Computed values

Crystal	Symmetry	Case	Method	Result
TiNb$_2$C$_2$	#12	-	DFT-r2SCAN	magnetic moment per atom 0.00 μ_B/atom
CaNi12B6	R-3m	-	r²SCAN, quasi-harmonic to first order	mean linear thermal expansion coefficient at 300 K from r2SCAN 9.0 ×10⁻⁶ K⁻¹; linear thermal expansivity α averaged from 300 K to 1000 K using the r2SCAN meta-GGA 10.4 ×10⁻⁶ K⁻¹; average Grüneisen parameter at 300 K (r2SCAN) 1.47; (∂P/∂T)_V at 300 K (r2SCAN) 5.06 MPa/K
ScCu$_2$As$_2$	#164	-	DFT-r2SCAN	crystal density 6.25 g/cm3; energy relative to competing phases 10 meV per atom; crystal binding energy relative to isolated atoms 4.14 eV/atom; N(E$_F$) 0.40 per eV per atom
Fe3Co	P4/mmm	(112) surface	DFT-r2SCAN	vacuum work function 4.23 eV
FeB-type hafnium monosilicide	-	-	DFT-r2SCAN	G-modulus 103 GPa; E 255 GPa
Bi$_2$SeS$_2$	#62	-	r²SCAN+rVV10	cell volume per atom 26.1 A^3/atom
Na$_6$CoBr$_8$	#225	-	DFT-r2SCAN	cell volume per atom 27.2 A^3/atom
CaZrMn$_4$Si$_4$	#123	-	DFT-r2SCAN	G-modulus 83 GPa; E 204 GPa
CaCo$_4$(TeO$_3$)$_4$Cl$_2$	#15	-	r²SCAN+U+rVV10	G-modulus 22 GPa; E 56 GPa
Y2Pd12Ge7	P-3	-	DFT-r2SCAN	cell volume per atom 16.5 A^3/atom
Cd$_3$BeS$_4$	#121	-	r²SCAN+rVV10	formation energy per atom -0.88 eV/atom
Ti5Ga3	I4/mcm	-	r²SCAN+DMFT at 600 K with a fixed double counting, paramagnetic	PM-state E$_{gap}$ (DMFT) 0.0 eV; DMFT mass enhancement 1/Z 1.34; coefficient of the T-linear electronic heat capacity per formula unit in DMFT 29.7 mJ/(mol K²); largest equal-time local moment along one axis in DMFT 1.62 μB; DMFT long-time local moment along one axis in the paramagnetic state, maximum over sites 0.40 μB